r2SCAN predicts that a (11-20) slab of AlAu6La2 (P-3m1) (slab thickness = 6.3 Å) has a density of states within about 0.2 eV of the Fermi energy of 0.462 states/eV per atom.

PBEsol gives a (1 0 0) slab of Mo3WNb (I4mm) (slab thickness = 11.1 Å) a density of states within about 0.2 eV of the Fermi energy of 0.925 states/eV per atom.

PBEsol gives CaNiAsN (P4/nmm) a density of states within about 0.2 eV of the Fermi energy of 0.429 states/eV per atom, an isotropic shear modulus μ (Hill approximation) of 51.51 GPa, an E_Hill of 133.9 GPa, an elastic constant C11 of 156.4 GPa, an elastic constant C12 of 71.84 GPa and an elastic constant C13 of 84.39 GPa.

PBEsol gives a (1 0 0) slab of SnNbZr (I4/mmm) (slab thickness = 8.0 Å) a density of states within about 0.2 eV of the Fermi energy of 1.272 states/eV per atom.

PBEsol predicts that Al3RhSc3Si2 (P-62m) has a density of states within about 0.2 eV of the Fermi energy of 0.348 states/eV per atom, an isotropic shear modulus μ (Hill approximation) of 85.90 GPa, an E_Hill of 207.5 GPa, an elastic constant C11 of 216.2 GPa, an elastic constant C12 of 59.73 GPa and an elastic constant C13 of 75.43 GPa.

PBEsol gives LaY4Al2 (R-3m) a density of states within about 0.2 eV of the Fermi energy of 0.861 states/eV per atom, an isotropic shear modulus μ (Hill approximation) of 27.86 GPa, an E_Hill of 70.79 GPa, an elastic constant C11 of 96.78 GPa, an elastic constant C12 of 38.95 GPa and an elastic constant C13 of 19.14 GPa.

PBEsol gives CuBaSe2 (P4/nmm) a density of states within about 0.2 eV of the Fermi energy of 0.321 states/eV per atom, an isotropic shear modulus μ (Hill approximation) of 20.84 GPa, an E_Hill of 55.17 GPa, an elastic constant C11 of 79.57 GPa, an elastic constant C12 of 54.54 GPa and an elastic constant C13 of 29.16 GPa.

r2SCAN predicts that a (0 1 0) slab of Ru2BaO6 (Pbam) (slab thickness = 10.1 Å) has a density of states within about 0.2 eV of the Fermi energy of 0.684 states/eV per atom.

MVS gives a (1 1 0) slab of GaNiPdTi (F-43m) (slab thickness = 4.2 Å) a density of states within about 0.2 eV of the Fermi energy of 0.992 states/eV per atom.

AM05 predicts that a (110) thin film of AgMg3Sr4 (≈11-Å-thick layer, indices in the ordered crystal's lattice basis) has a density of states within about 0.2 eV of the Fermi energy of 0.844 states/eV per atom.

r2SCAN predicts that a (1 1 1) slab of cesium hexabromouranate(IV) (Fm-3m) (slab thickness = 6.4 Å) (remark: doubtful) has a density of states within about 0.2 eV of the Fermi energy of 0.539 states/eV per atom and a spin polarisation in the vicinity of the Fermi level of 100 %.

HSE06 gives a (101) film of VPd3Cu2 (about 13 Å thick ({301} on the underlying tetragonal axes), with Au for the outermost Cu) a density of states within about 0.2 eV of the Fermi energy of 0.452 states/eV per atom.

PBEsol gives a (1 0 0) slab of Ni5Fe4 (I4/mmm) (slab thickness = 7.5 Å) a density of states within about 0.2 eV of the Fermi energy of 1.123 states/eV per atom, a spin polarisation in the vicinity of the Fermi level of -67.94 % and a largest on-site spin moment of 2.914 μ_B.

r²SCAN-L gives a (1 1 1) slab of vanadium (Im-3m) (slab thickness = 3.4 Å) a density of states within about 0.2 eV of the Fermi energy of 1.094 states/eV per atom.

r²SCAN+SOC gives the (010) surface of La3As2S (Immm) (9.0 Å film) a density of states within about 0.2 eV of the Fermi energy of 0.295 states/eV per atom.

mBEEF predicts that a (311) film of AuAl2 (about 13 Å thick, with Sn for the outermost Al) has a density of states within about 0.2 eV of the Fermi energy of 0.364 states/eV per atom.

r2SCAN gives a (0 0 1) slab of epsilon-InAu3 (slab thickness = 15.4 Å) a density of states within about 0.2 eV of the Fermi energy of 0.280 states/eV per atom.

r²SCAN+D3(BJ) predicts that InTi5 (Amm2) has a density of states within about 0.2 eV of the Fermi energy of 1.079 states/eV per atom.

r2SCAN gives the (101) surface of Ti4CoAg (P4/mmm) (11.3 Å film) a density of states within about 0.2 eV of the Fermi energy of 0.724 states/eV per atom, a spin polarisation in the vicinity of the Fermi level of 18.88 % and a largest on-site spin moment of 1.536 μ_B.

PBEsol predicts that a (110) thin film of ZnNi4 (~12 Å thick ({210} of the parent cubic lattice), outermost Ni replaced by Cu) has a density of states within about 0.2 eV of the Fermi energy of 1.133 states/eV per atom, a spin polarisation in the vicinity of the Fermi level of -49.06 % and a largest on-site spin moment of 0.356 μ_B.

HISS+SOC predicts that a (1 0 0) slab of AgPt2 (P21/m) (slab thickness = 8.1 Å) has a density of states within about 0.2 eV of the Fermi energy of 0.595 states/eV per atom.

r2SCAN predicts that a (1 0 1) slab of Ir2FeTi3 (P4/mmm) (slab thickness = 5.6 Å) (remark: doubtful) has a density of states within about 0.2 eV of the Fermi energy of 0.569 states/eV per atom.

PBEsol gives a (110) thin film of Ni3Sc2Y (film thickness ~9 Å) a density of states within about 0.2 eV of the Fermi energy of 0.686 states/eV per atom.

LDA gives a (1 0 0) slab of Ga2WHf2 (P4/mbm) (slab thickness = 13.8 Å) a density of states within about 0.2 eV of the Fermi energy of 0.864 states/eV per atom.